MACE-MPA-0 (machine-learned potential) predicts that a (101̄1)-oriented trigonal MgBe₂N₂ surface [P3̄m1] (9.1-Å-thick slab) has an E_surf of 1.42 J/m^2.
DFT-PBEsol gives the (100) surface of HfTiS4 [P21] (5.8 Å film) an E_surf of 0.24 J/m^2.
DFT-PBEsol gives a (110)-oriented tetragonal Co₄AgAl₅ surface [P4/mmm] (6.0-Å-thick slab) an E_surf of 2.14 J/m^2.
HSEsol predicts that the (0001) surface of Cu3Si [P63/mmc] (8.1 Å film) (remark: doubtful: it includes the strain energy of another functional's geometry) has an E_surf of 1.33 J/m^2.
DFT-PBEsol gives a (110)-oriented cubic Cr₄SnS₈ surface [F4̄3m] (10.6-Å-thick slab) an E_surf of 0.79 J/m^2.
rev-vdW-DF2 predicts that a (100)-oriented tetragonal CaPtAl surface [P4/nmm] (10.5-Å-thick slab) (remark: doubtful: it includes the strain energy of another functional's geometry) has an E_surf of 1.18 J/m^2.
DFT-HSE06 predicts that a (100)-oriented orthorhombic RuB surface [Immm] (5.8-Å-thick slab) (remark: doubtful: it includes the strain energy of another functional's geometry) has an E_surf of 2.81 J/m^2.
DFT-HSE06 predicts that a (101̄0)-oriented hexagonal TiPdAl surface [P6₃/mmc] (7.7-Å-thick slab) (remark: doubtful: it includes the strain energy of another functional's geometry) has an E_surf of 2.07 J/m^2.
r²SCAN+SOC predicts that a (311)-oriented L12 TiIr₃ surface (5.8-Å-thick slab) (remark: doubtful: it includes the strain energy of another functional's geometry) has an E_surf of 3.29 J/m^2.
DFT-HSE06 predicts that the (110) surface of TaPt2 [I4/mmm] (9.5 Å film) (remark: doubtful: it includes the strain energy of another functional's geometry) has an E_surf of 2.03 J/m^2.
HISS predicts that a (110)-oriented orthorhombic Y₂FeIrGa₄ surface [Amm2] (8.9-Å-thick slab) (remark: not the ground state; doubtful: it includes the strain energy of another functional's geometry) has an E_surf of 1.65 J/m^2.
MACE-MPA-0 (machine-learned potential) gives the (100) surface of PdCuAsO [P4/nmm] (3.9 Å film) an E_surf of 0.45 J/m^2.